TASK predicts that an iridium dopant on a platinum site (Ir_{Pt}) in L12 Pt₃Ti (Pm3̄m) (1 in 24) has an electronic density of states near the Fermi level (within about 0.4 eV) of 0.463 states/eV per atom.
r2SCAN+SOC gives Ca2La2Ru (P4/mmm) an electronic density of states near the Fermi level (within about 0.4 eV) of 0.907 states/eV per atom.
rev-vdW-DF2 predicts that a neutral missing platinum atom (V_{Pt}) (site 1 of 3) in AlPt₄Mg₂Si₃ (P4̄m2) (40-atom cell) has an electronic density of states near the Fermi level (within about 0.4 eV) of 0.419 states/eV per atom.
r²SCAN gives RuTaBa₂O₆ (P4/mmm) an electronic density of states near the Fermi level (within about 0.4 eV) of 0.157 states/eV per atom, a DOS spin polarization near EF of -48.08 % and a largest on-site spin moment of 0.652 μB.